Calculations on a surface O atom (bonded to H and Si, and to Hf of the adsorbate; donating an H bond to Cl; level with the adsorbate-free surface's top heavy atom; one of 2 alike) beside the adsorbed product of the step O-H* + HfCl4 → O-HfCl3* + HCl on α-quartz SiO2(10-10) with 7.6 vicinal silanols per nm² (coverage 0.76 per nm²) with HSE06 ΔSCF on r2SCAN+rVV10 geometries (remark: its lab check passed, but had no case like this; the product may have lower forms) yield an O 1s core-level binding energy (CLBE, from the surface's pre-adsorption vacuum level, aligned to one measured peak) of 538.95 eV and an O 1s chemical shift referenced to the substrate's own O 1s line of 0.86 eV.

With r2SCAN ΔSCF on r2SCAN+rVV10 geometries, we obtain for an O atom (in C2H6HfO2; bonded to C and Hf) of the adsorbed product of the step O-H* + O-Hf(OMe)3* → (O)2Hf(OMe)2* + MeOH (earlier: Hf(OMe)4 monomer binds at O-H and loses OMe as MeOH) on OH-terminated m-HfO₂(-111) (terminal OH: 2.3 nm⁻², bridging OH: 2.3 nm⁻²) (coverage 0.76 per nm²) (remark: its lab check passed, but had no case like this; the product may have lower forms) an O 1s core-level binding energy (CLBE, from the surface's pre-adsorption vacuum level, aligned to one measured peak) of 536.67 eV, an O 1s chemical shift referenced to the substrate's own O 1s line of 1.47 eV, an initial-state contribution to the O 1s core-level shift relative to the substrate peak of 0.38 eV and a final-state (screening) contribution to the O 1s binding energy shift from the substrate line of 1.09 eV.

Calculations on an O atom (in C3H8AlO2; bonded to H and Al) of the adsorbed product of the step O-AlMe(OiPr)* + H2O → O-Al(OH)(OiPr)* + CH4 (earlier: AlMe2(OiPr) monomer binds at O-H and loses Me as CH4) on hydroxylated α-Al₂O₃ (0001) facet with bridge-bonded OH at a surface concentration of 15.3/nm² (coverage 0.73 per nm²) with HSE06 ΔSCF on r2SCAN+rVV10 geometries (remark: its lab check passed, but had no case like this; the product may have lower forms) yield an O 1s core-level binding energy (CLBE, from the surface's pre-adsorption vacuum level, aligned to one measured peak) of 535.25 eV and an O 1s chemical shift referenced to the substrate's own O 1s line of 1.09 eV.

Calculations on a surface O atom (bonded to Ti, and to Hf of the adsorbate; accepting an H bond from O; 0.1 Å above the adsorbate-free surface's top heavy atom) beside reacted Hf(NMe2)4 (turned into C8H25HfN4 (with H from the slab, on O and Ti)) on hydroxylated anatase TiO2(001), with 4.7 terminal OH per nm² (coverage 0.78 per nm²) with HSE06 ΔSCF on r2SCAN+rVV10 geometries (remark: its lab check passed, but had no case like this; the real surface's full reconstruction is left out; other products may be lower) yield an O 1s core-level binding energy (CLBE, from the surface's pre-adsorption vacuum level, aligned to one measured peak) of 535.51 eV and an O 1s chemical shift referenced to the substrate's own O 1s line of -0.24 eV.

With r2SCAN ΔSCF on r2SCAN+rVV10 geometries, we obtain for an O atom (bonded to C and Al, and to Ir of the surface) of intact adsorbed AlMe2(OiPr) on Ir(111)-(2×2) with 0.25 ML of O in fcc sites (coverage 0.98 per nm²) (remark: its lab check passed, but had no case like this; at best metastable, as a reacted form is lower) an O 1s binding energy (referenced to the Fermi level, calibrated to one measured line) of 530.55 eV.

Calculations on an O atom (bonded to H and C, and to Ga of the surface; donating an H bond to O) of intact adsorbed MeOH on amorphous InGaZnO₄ with 6.9 OH groups/nm² (coverage 0.86 per nm²) with r2SCAN ΔSCF on r2SCAN+rVV10 geometries (remark: its lab check passed, but had no case like this; one small patch, and a learned potential made the glass; the surface is metastable, as it has a lower form; at best metastable, as a reacted form is lower) yield an O 1s core-level binding energy (CLBE, from the surface's pre-adsorption vacuum level, aligned to one measured peak) of 538.23 eV, an O 1s chemical shift referenced to the substrate's own O 1s line of 3.68 eV, an initial-state contribution to the O 1s core-level shift relative to the substrate peak of 1.90 eV and a final-state (screening) contribution to the O 1s binding energy shift from the substrate line of 1.78 eV.